Si* on Mo(321) with 5.4 pre-adsorbed Si* per nm², 1.11 nm² of surface per periodic cell by rev-vdW-DF2 -> minimum adsorbate–surface Si–Mo distance 2.49 Å, shortest bond from adsorbate Si to surface Si 2.56 Å
SiH₃SiHSiH₃ on the N(CH₃)₂-modified Mo₃Si(110) slab (silicon termination, initial N(CH₃)₂ surface density 3.7 per nm²), 1.35 nm² of surface per periodic cell by rev-vdW-DF2 (remark: the layer rearranges into a higher form than its reference, and a lower one may exist; an adsorbate has partly split; the search may have missed a lower arrangement of the layer) -> minimum adsorbate–surface Si–Mo distance 2.51 Å, shortest bond from adsorbate Si to surface Si 2.30 Å, minimum adsorbate–surface H–Mo distance 1.83 Å, r_max(Si–H), adsorbate-internal bonds 1.68 Å, longest Si-Si bond length in the adsorbate 2.73 Å